DFT results

Within r2SCAN meta-GGA, Ti3Ir2CuGa2Al (Amm2) (remark: metallic, and in good metals electrons carry most of the heat) is found to have a ratio of bulk to shear moduli (K/G) of 1.91, a longitudinal speed of sound of 5.65 km/s, a transverse acoustic velocity of 3.14 km/s, an average elastic wave velocity vm of 3.50 km/s, a T_Debye of 425 K and a minimum lattice contribution to the thermal conductivity of 1.1 W/(m K).